DFT results

crystal & functional & conduction band step from In$_{0.8125}$Ga$_{0.1875}$As$_{0.0625}$P$_{0.9375}$ to In$_{0.6875}$Ga$_{0.3125}$As$_{0.5}$P$_{0.5}$ [eV] & valence band step from In$_{0.6875}$Ga$_{0.3125}$As$_{0.5}$P$_{0.5}$ to In$_{0.8125}$Ga$_{0.1875}$As$_{0.0625}$P$_{0.9375}$ [eV] & calculated band gap of In$_{0.8125}$Ga$_{0.1875}$As$_{0.0625}$P$_{0.9375}$ [eV] & calculated band gap of In$_{0.6875}$Ga$_{0.3125}$As$_{0.5}$P$_{0.5}$ [eV] \\
\hline
junction between In$_{0.8125}$Ga$_{0.1875}$As$_{0.0625}$P$_{0.9375}$ and In$_{0.6875}$Ga$_{0.3125}$As$_{0.5}$P$_{0.5}$ on a (001) InP substrate & HSE06 + SOC & -0.186 & -0.186 & 1.32 & 0.945 \\